First-principles data

Compound  Symmetry  System  Theory  Remark  Result
Al4Sb3As  P-43m  substitutional C on the As site (CAs), an ordered alloy  HSE  spin-orbit coupling matters here, and is left out; may be too deep; not checked against measurements  E(0/-1) - E_VBM 0.14 eV; E_CBM - E(0/-1) 1.28 eV
ferroelectric orthorhombic HfO2  -  substitutional C on the O site neighboring substitutional La on the Hf site (CO–LaHf), charge 0, spin 1/2, on the O site with 4 Hf at a mean 2.18 Å, about C1 symmetry, nucleus: Hf with 6 O at 2.05 to 2.17 Å and 1 C at 2.57 Å, 2.57 Å from the atom with the most spin  r2SCAN on HSE06 geometries  the electron may be partly the host's own  Voronoi atomic spin population ρ 0.066 electrons
Aurivillius-phase SrBi2Ta2O9  Cmc21  interstitial Li  r2SCAN with HSE06 band edges + a hydrogenic model with r2SCAN's band mass  a lower state may be missing; the host's gap is unsure  E(+1/0) - E_VBM 3.77 eV; E_CBM - E(+1/0) 0.00 eV
(101)-oriented SiO2 in the alpha-cristobalite phase with 4.9 surface Cl atoms per nm²  -  etch step (*O)3SiCl + Cl2(g) → (*O)2SiCl2 + *OCl (Cl2 breaking the Si-O back bond), 1.63 nm² cell  r2SCAN+rVV10  charges from the smooth valence density  transition-state Bader charge q of the reacting oxygen atom -1.15 e; transition-state Bader charge q of the reacting silicon atom 3.06 e
Ni(CH2CHCH2)2 on Al/Ni-terminated NiAl(110) with 22.4 preadsorbed Ni atoms per nm²  -  0.94 nm² cell  RPBE//rev-vdW-DF2  the same calculation in rev-vdW-DF2 missed its lab check on clean surfaces; the surface itself rearranges; the layer rearranges into a higher form than its reference, and a lower one may exist; an adsorbed state may be short-lived  adsorbate binding energy (negative = attractive) -2.18 eV
zircon-type HfSiO4  -  substitutional Sc on the Hf site (ScHf), charge 0, spin 1/2, about C1 symmetry, nucleus: O with 1 Si at 1.59 Å, 1 Hf at 2.16 Å and 1 Sc at 2.31 Å, 2.52 Å from the atom with the most spin  PBEsol on HSE06 geometries  a lower, rearranged state exists  isotropic part of the ¹⁷O hyperfine tensor -3.50 MHz; uniaxial hyperfine constant b of the oxygen-17 nucleus (A∥ = a + 2b) -10.1 MHz; ¹⁷O NQCC 2.97 MHz; Voronoi atomic spin population ρ 0.063 electrons
the aqueous equilibrium [Hf(C2H3O2)(OH)(H2O)4]²⁺ + C2H4O2 ⇌ [Hf(C2H3O2)2(H2O)4]²⁺ + H2O  -  ligand, in any protonation state: acetate  LC-ωPBE-D3(BJ)/SMD//B3LYP-D4 with no outer waters  not checked against measurements, and ωB97M-V/SMD's mean absolute error on binding constants is 9.3 log units  log10 equilibrium constant (25 °C) 1.5
otherwise H-covered Ge(001) with a (2×1) reconstruction  -  reaction GeH3SiH3(g) → GeH2SiH3* + H* (dissociative adsorption) at the two atoms of one dimer (bare Ge and bare Ge), 2.56 nm² cell  transition-state theory on HSE06-D3(BJ)//r2SCAN+rVV10 with a ωB97M-V cluster correction  r2SCAN+rVV10 missed its lab check on barriers  lg(r/s⁻¹) per free surface site, gas → TS, 1 Torr, 300 °C 0.1; lg(r/s⁻¹) per free surface site, gas → TS, 1 Torr, 400 °C 0.3; lg(r/s⁻¹) per free surface site, gas → TS, 1 Torr, 500 °C 0.5; log10(k/s⁻¹) from the adsorbed state at 300 °C 6.0; log10(k/s⁻¹) from the adsorbed state at 400 °C 6.9; log10(k/s⁻¹) from the adsorbed state at 500 °C 7.6
gas-phase ligand swap Sc(N(CH3)2)3 + SiH2Cl2 → Sc(N(CH3)2)2Cl + SiH2ClN(CH3)2  -  -  r2SCAN-D4//ωB97X-D3(BJ)  not checked against measurements  enthalpy change from reactants to products at 298 K -107.2 kJ mol⁻¹
GaP (F-43m) with Ge on 3.12% of the P sites (7.7×10²⁰ cm⁻³)  -  periodic array of neutral dopants, at the undoped r2SCAN lattice, site symmetry -43m  r²SCAN  not checked against measurements  mean NN distance dNN of Ge 2.390 Å; Ge displacement from the substitutional site 0.00 Å; mean bond distance between the atom to be replaced and its first neighbours in the perfect host crystal 2.361 Å
Nb4N3  I4/mmm  Na diffusion via vacancies, on Nb's site, paired with a vacancy of Nb, rich limits set by the pure elements or spontaneous vacancies, ignoring other compounds  r²SCAN  this method missed its lab check; diffusion in real samples may be far faster  Q with thermal equilibrium vacancies (Nb-rich limit) 5.25 eV; Q with thermal equilibrium vacancies (N-rich limit) 3.62 eV
addition reaction MoO2Cl2 + HCOOH → MoO(HCOO)(OH)Cl2 in the gas phase  -  -  PBE0-D3(BJ)//ωB97X-D3(BJ)  not checked against measurements  enthalpy change from reactants to products at 298 K 3.6 kJ mol⁻¹
sinoite (Si2N2O)  -  substitutional Sb on the Si site (SbSi), net spin 1 μB at charge -2 and 0 μB at charge -3, in a metastable form at charge -2  HSE  one charge is never the lowest (negative U); the same atoms are lower as another defect  mass-weighted displacement ΔQ between charge states -2 and -3 3.10 amu^½ Å; largest atomic displacement between the -2 and -3 charge states 0.48 Å
InCl2(H2O)-NH2 + Br2 reaction in water (In–N bond oxidation, cluster model of InN)  -  3 further explicit waters, etchant at 1 mol/L, multistep oxidation  ωB97M-V/SMD//B3LYP-D4  this method missed its lab check; includes the metal's uptake of water; the metal may hold too few waters  Gibbs free energy of the reactant complex relative to the separated reactants at 25 °C 10.2 kJ mol⁻¹; free energy of the first intermediate with respect to the isolated reactants, bond intact and no new non-aqua group on the metal, 25 °C -1.0 kJ mol⁻¹; free energy of the second intermediate with respect to the isolated reactants (bond unbroken, oxidant already split, no added non-aqua ligand on the metal), 25 °C -23.0 kJ mol⁻¹; free energy of the In–Br bond-forming transition state TS3 relative to the isolated reactants at 25 °C 4.1 kJ mol⁻¹; Gibbs energy of the third intermediate relative to the separated reactants (with the bond whole and a new group other than water on the metal after the oxidant has split, 25 °C) -33.4 kJ/mol; Gibbs free energy change at 25 °C on going from the separated reactants to transition state 4 (breaking of the In-N bond) -2.3 kJ mol⁻¹
C in place of O near the interface of amorphous SiO2 atop amorphous InGaZnO4 in model 2  -  3.4 Å into the amorphous InGaZnO4 from interface 2  HSE  one site in one model; shallow levels aren't counted; includes a wider rearrangement of the stack; its depth differs with its charge  stable charge state at the VBM of amorphous InGaZnO4 6 e; thermodynamically stable charge state for EF at the a-InGaZnO4 CBM 4 e
monoclinic ZrO2  P2_1/c  substitutional Ge on the Zr site neighboring substitutional Mg on the Zr site (GeZr–MgZr), charge -2, atom: Mg with 7 O at 2.09 to 2.65 Å, part of the defect  PBEsol ΔSCF on r2SCAN geometries  such values missed their lab check, which had only other elements; the frozen core may make Mg's shifts 10 to 20% too large  Mg 2p core-level shift with respect to Mg_Zr in the -2 charge state 0.24 eV
first intermediate on the H3O⁺-assisted HF route for aqueous cleavage of the Si–N bond of Si(NH2)3–N(CH3)SiH3 (cluster model of SiCN)  -  3 further explicit waters, etchant at 1 mol/L, its parts already together, associative path; at this point: adduct  B3LYP-D4/C-PCM  -  internuclear separation R(Si–O) of the new bond 1.880 Å; angle θ between the newly formed bond and the bond to the leaving group (LG) 92 °
GaAs(110) (clean surface)  -  Si atom (in SiH3; bonded to 3 H, and to As of the surface) of the adsorbed product of the step SiH3(NiPr2) → SiH3* + NiPr2*, coverage 0.74 per nm²  PBEsol ΔSCF on r2SCAN+rVV10 geometries  its lab check passed, but had no case like this; the product may have lower forms  Si 2p3/2 binding energy (referenced to the vacuum level of the adsorbate-free surface, calibrated to one measured line) 105.34 eV
amorphous In-Ga-Zn oxide (In:Ga:Zn = 4:1:1)  -  Ga atom (neighbours O at 1.87, 1.90, 1.92 and 2.01 Å; H at 1.78 Å; nearest metal Ga at 3.13 Å; 1.78 Å from the defect) at an O vacancy with one H 4.2 Å away (charge -1; as H on metal; the missing O was bonded to 1 In and 2 Ga; the metals nearest to the vacant site are Zn at 1.7 Å, In at 1.8 Å, In at 2.3 Å, In at 2.4 Å and Ga at 3.5 Å)  HSE06 ΔSCF on r2SCAN geometries  not checked against measurements; a learned potential made the glass; metals trap two of the electrons, and in HSE06 such forms are almost never as stable as charge +1; without the cell's charged background, about 0.2 eV higher per unit of positive charge  Ga 2p BE shift vs. mean Ga BE of the defect-free film -0.08 eV
bare In0.5Ga0.5As(110)  -  O atom (bonded to O, and to Ga and In of the surface) of intact adsorbed O2, coverage 0.69 per nm²  HSE06 ΔSCF on r2SCAN+rVV10 geometries  its lab check passed, but had no case like this; the alloy is an ordered stand-in; a bond of the surface opens; less sure, as electrons probably drifted into a level that the hole pulls down  O 1s binding energy (referenced to the vacuum level of the adsorbate-free surface, calibrated to one measured line) 536.30 eV
Mo substituting for Si at the coincidence interface of tetragonal MoSi2(110) with Ta-terminated WC-type TaN(0001)  -  one antisite atom per 0.71 nm², matched at 4:9 surface cells, rotated by 0.1°, TaN strained by 2.8% and 2.5%  r²SCAN  this method missed its lab check; an idealized interface, with no sites tried inside the TaN; the host has moments that may be an artifact; the conductor would break within itself first  ΔW_sep per antisite (Rice–Wang), antisite on the TaN fracture surface, negative if embrittling 0.97 eV; change in work of separation normalised per unit area, antisite on the TaN fracture surface 0.22 J/m^2
an As dangling bond (backed by two Ga and one Al) with added SH near the interface of Al2O3 on As-terminated GaAs(001)  -  1.0 Å into the GaAs from interface 2, the lower As-terminated (001) face of GaAs against Al2O3  HSE  one site in one model; the site was built around H, so may be tight; a lower structure may be missing; the passivant also bonds to other atoms; not checked against measurements  Eb (positive = bound) vs. free SH radical, EF = E_VBM of GaAs 0.50 eV; SH-radical binding energy, positive if bound, Fermi level at the gap center of GaAs 1.12 eV; E_bind (> 0 for bound) with respect to free SH•, EF at CBM(GaAs) 1.42 eV
a-SiO2 (low density) containing one interstitial La atom  -  mean over cells' lowest sites  PBEsol on r2SCAN geometries  not checked against measurements; the glass is a bond-switching model  E(+2/+1) - E_VBM 1.37 eV; E(+1/0) - E_VBM 4.66 eV
interstitial O near the interface of amorphous Al2O3 on bixbyite In2O3(001)  -  0.4 Å into the amorphous Al2O3 from interface 2, bonded to 2 Al + 1 In at charge +2, bonded to 4 Al at charge -2, Fermi level at the VBM of bixbyite In2O3, against O2 molecules  HSE  one site in one model; the defect moves or rebonds away from this site; its depth differs with its charge; not checked against measurements  ΔHf (q = +1) 0.21 eV; ΔHf (q = -1) 3.82 eV
amorphous In-Ga mixed oxide with a molar In-to-Ga ratio of 1:5  -  O atom (bonded to 3 Ga; 2.84 Å from the defect) at an O vacancy holding two H (charge 0; as two H on metals; the missing O was bonded to 1 In and 2 Ga; nearest metals Ga at 1.6 Å, Ga at 2.1 Å, In at 2.4 Å, Ga at 3.2 Å and Ga at 3.6 Å)  HSE06 on r2SCAN geometries  such values missed their lab check; a learned potential made the glass  ¹⁷O quadrupolar coupling constant C_Q 5.64 MHz
α-Al2O3  R-3c  Ca on Al's site next to Y on Al's site, charge -1, atom: Y with 9 O at 2.04 to 3.07 Å, part of the defect  HSE06 ΔSCF on r2SCAN geometries  such values missed their lab check, which had only other elements  Y 3d core-level shift with respect to Y_Al in the 0 charge state -0.46 eV
Ti_3 cluster on the clean wurtzite ZnO(10-10) surface  -  lowest form found, including any reaction with the surface  rev-vdW-DF2  the same calculation in r2SCAN+rVV10 missed its lab check; may include a change of the surface itself; an atom lies within the surface; it reacts with the surface, and a lower structure may well be missing  average adatom–adatom binding energy per atom of the cluster, isolated-adatom reference (positive = attractive) -0.22 eV; energy per atom relative to the bulk metal -2.73 eV
bare InP(110) surface with no adsorbates  -  band of the C-H stretch of CH3 bonded to N (the higher in wavenumber of 2 such; one mode per cell) at the reacting site after the step SiMe3(NMe2) → SiMe3* + NMe2*, 1.5 nm² cell  r2SCAN+rVV10  the product may have lower forms  d_avg of the bonds involved in the stretching mode 1.103 Å; longitudinal Cartesian force constant between the bonded atoms 27.0 eV/Å²
Co diffusion along the Σ13 (510)[001] symmetric tilt grain boundary in fcc Cu  -  -  RPBE  the same calculation in r2SCAN missed its lab check  energy penalty for substitutional occupancy by Co relative to its most stable state there 0.00 eV; relative energy of the substitutional Co–vacancy pair on Cu sites, referenced to the most stable Co state there 0.15 eV; relative energy of the Co interstitial or interstitialcy, referenced to the most stable Co state there 0.12 eV
first transition state in the aqueous acid hydrolysis of the Si-O bond of Si(OH)2F-OSi(OH)3 (a cluster model of SiO2) with H3O⁺  -  2 further explicit waters, etchant at 1 mol/L, associative path; at this point: Si-O forms  B3LYP-D4/C-PCM  -  distance between the central Si and the leaving O 1.622 Å; unsigned wavenumber of the imaginary mode 144 cm-1; silicon–oxygen separation along the forming bond 2.242 Å; angle between the incoming and leaving groups at the reaction center 82 °
cubic Sc2O3  Ia-3  substitutional F on the O site neighboring an O vacancy (FO–VO), charge -3  r²SCAN  leaves out electrons in basins with no nucleus  net atomic charge from Bader analysis for one Sc atom 4.1 Å from the center of the defect 1.91 e; ⟨q_Bader⟩ over 2 O atoms at 4.2 Å from the defect centre -1.40 e; net atomic charge from Bader analysis for one Sc atom 4.4 Å from the center of the defect 1.86 e; net atomic charge from Bader analysis for one Sc atom 4.6 Å from the center of the defect 1.92 e; net atomic charge from Bader analysis for one Sc atom 5.4 Å from the center of the defect 1.87 e; net atomic charge from Bader analysis for one O atom 5.4 Å from the center of the defect -1.39 e
ferroelectric LiTaO3  R3c  Ca on Ta's site  r2SCAN with HSE06 band edges  a further charge may be stable  highest stable charge state 1 e; minimum stable charge q_min -3 e